With DFT (LDA), we obtain for rutile-structured TiO2 with Dy-for-Ti and F-for-O substitutions (1 and 1, respectively, per 16-f.u. supercell) (energetically most favorable arrangement found, stress-free monoclinic cell (Cm), referred to ideal rutile axes with a ≤ b) (remark: not checked against measurements; the rutile cell can't hold a distortion that may lower it; the cell is polar, so this may be a frozen ferroelectric's response; undoped rutile TiO2 comes out much too soft; includes local shifts around the defects) an ionic polarization calculated from formal charges of 8.0 μC/cm2.
Calculations on a (111)-oriented SrZrO3/BaZrO3 perovskite superlattice (1 and 1 cation planes in turn, stress-free, space group Pmn21, pseudocubic axes a ≤ b ≤ c) with r²SCAN+rVV10 (remark: not checked against measurements; the cell is polar, so this may be a frozen ferroelectric's response) yield an ionic polarization calculated from formal charges of 2.7 μC/cm2.
Calculations on BaZrO3 perovskite, Ba site shared with 1 Bi and 1 K per 8 formula units (min-energy config. found, stress = 0, SG Pm, axes a_pc ≤ b_pc ≤ c_pc) with DFT-PBEsol (remark: not checked against measurements; the cell is polar, so this may be a frozen ferroelectric's response; includes local shifts around the defects) yield an ionic polarization calculated from formal charges of 16.3 μC/cm2.
Calculations on oxygen-deficient Y-doped rutile TiO2 (2 Ti-site Y and 1 O vacancy in 8 f.u.) (lowest arrangement found, (110) film clamped to the lattice of SnO2, space group Imm2, the ideal rutile cell's axes a ≤ b) with DFT (LDA) (remark: not checked against measurements; for one orientation of the dopants; the film keeps a shear from its dopants' order; undoped rutile TiO2 comes out much too soft; includes local shifts around the defects) yield an ionic polarization calculated from formal charges of 10.2 μC/cm2.
With r²SCAN+rVV10, we obtain for oxygen-deficient Ga-doped rutile TiO2 (2 Ti-site Ga and 1 O vacancy in 8 f.u.) (film orientation: (101), in-plane lattice: clamped to MoO2, space group: P1, configuration: lowest in energy found, axes: ideal rutile cell) (remark: not checked against measurements; for one orientation of the dopants; the film keeps a shear from its dopants' order; undoped rutile TiO2 comes out much too soft; includes local shifts around the defects) an ionic polarization calculated from formal charges of 13.7 μC/cm2.
With DFT-PBEsol, we obtain for La/Li-substituted BaZrO3 in the perovskite structure (1 Ba-site La and 1 Ba-site Li per 8 f.u.) (min-energy config. found, stress = 0, SG Pm, axes a_pc ≤ b_pc ≤ c_pc) (remark: not checked against measurements; the cell is polar, so this may be a frozen ferroelectric's response; includes local shifts around the defects) an ionic polarization calculated from formal charges of 7.8 μC/cm2.
With r²SCAN+rVV10, we obtain for rutile TiO2 with 1 Bi for Ti and 1 F for O in 16 formula units (lowest arrangement found, stress-free, space group Fmm2, the ideal rutile cell's axes a ≤ b) (remark: not checked against measurements; the rutile cell can't hold a distortion that may lower it; functionals disagree on whether it's polar; the cell is polar, so this may be a frozen ferroelectric's response; undoped rutile TiO2 comes out much too soft; includes local shifts around the defects) an ionic polarization calculated from formal charges of 10.0 μC/cm2.
With DFT (LDA), we obtain for oxygen-deficient La-doped rutile TiO2 (2 Ti-site La and 1 O vacancy in 8 f.u.) (film orientation: (101), in-plane lattice: clamped to MoO2, space group: P1, configuration: lowest in energy found, axes: ideal rutile cell) (remark: not checked against measurements; the rutile cell is probably only metastable; the rutile cell is partly reconstructed; for one orientation of the dopants; the film keeps a shear from its dopants' order; undoped rutile TiO2 comes out much too soft; includes local shifts around the defects) an ionic polarization calculated from formal charges of 10.6 μC/cm2.
Calculations on (B + Ta)-doped rutile TiO2 (16-f.u. cell, Ti sites substituted with 1 B and 1 Ta) (energetically most favorable arrangement found, stress-free (P1), referred to the ideal rutile cell with a ≤ b) with DFT (LDA) (remark: not checked against measurements; the rutile cell can't hold a distortion that may lower it; the cell is polar, so this may be a frozen ferroelectric's response; undoped rutile TiO2 comes out much too soft; includes local shifts around the defects) yield an ionic polarization calculated from formal charges of 16.6 μC/cm2.
Calculations on Nd/Al co-doped BaTiO3 perovskite (1 Nd replacing Ba and 1 Al replacing Ti per 8 f.u.) (one quasirandom cell at its zero-stress lattice parameters, R3m space group, pseudocubic axes ordered a ≤ b ≤ c) with DFT (LDA) (remark: not checked against measurements; the cell is polar, so this may be a frozen ferroelectric's response; includes local shifts around the defects) yield an ionic polarization calculated from formal charges of 11.1 μC/cm2.
With DFT (LDA), we obtain for Mg/La co-doped BaTiO3 perovskite (1 Mg replacing Ti and 2 La replacing Ba per 8 f.u.) (lowest-energy ordering among those sampled, stress-free, SG Amm2, pseudocubic lattice parameters ordered a ≤ b ≤ c) (remark: not checked against measurements; functionals disagree on whether it's polar; the cell is polar, so this may be a frozen ferroelectric's response; includes local shifts around the defects) an ionic polarization calculated from formal charges of 15.6 μC/cm2.
Calculations on perovskite BaZrO3 with 1 Sc for Zr and 1 F for O in 8 formula units (lowest arrangement found, stress-free, space group Pm, pseudocubic axes a ≤ b ≤ c) with DFT-PBEsol (remark: not checked against measurements; the cell is polar, so this may be a frozen ferroelectric's response; its symmetry isn't settled; includes local shifts around the defects) yield an ionic polarization calculated from formal charges of 2.0 μC/cm2.
Calculations on oxygen-deficient Sc-doped rutile TiO2 (2 Ti-site Sc and 1 O vacancy in 8 f.u.) (film orientation: (101), in-plane lattice: clamped to SnO2, space group: P1, configuration: lowest in energy found, axes: ideal rutile cell) with r²SCAN+rVV10 (remark: not checked against measurements; the film keeps a shear from its dopants' order; undoped rutile TiO2 comes out much too soft; includes local shifts around the defects) yield an ionic polarization calculated from formal charges of 8.2 μC/cm2.
With DFT-PBEsol, we obtain for anatase TiO2:La,P (1 La and 1 P at Ti sites, 16-formula-unit cell) (most favorable arrangement found, P1 symmetry, no external stress, a ≤ b in the ideal anatase frame) (remark: not checked against measurements; the cell is polar, so this may be a frozen ferroelectric's response; includes local shifts around the defects) an ionic polarization calculated from formal charges of 6.0 μC/cm2.